Si2CN4 in Aea2 was studied in DD-r2SCANH, where its calculated energy gap equals 7.25 eV.

Pb2Zr3O8 in C2/m (+1.5% biaxial strain in the (010) plane) was studied in hybrid DFT (HSE06), where its calculated energy gap equals 4.58 eV.

Within DD-RSH-CAM, Ca2Ta2O7 in Fd-3m is found to have a calculated energy gap of 4.46 eV.

Within vdW-DF-cx, GaAsO4 in P21/c is found to have a calculated energy gap of 0.97 eV.

Hg5PbS3Se3 in P3m1 was studied in hybrid DFT (HSE06), where its calculated energy gap equals 0.53 eV.

CsAuSe2 in P4/mbm (at 1.5 GPa) was studied in DFT (LDA), where its calculated energy gap equals 0.72 eV.

Within RS-DDH, LaSnO2Br in I4mm is found to have a calculated energy gap of 3.60 eV.

Within DFT (r2SCAN), Ca4TiN4 in P-1 (-3% uniaxial strain along [001]) is found to have a calculated energy gap of 1.97 eV.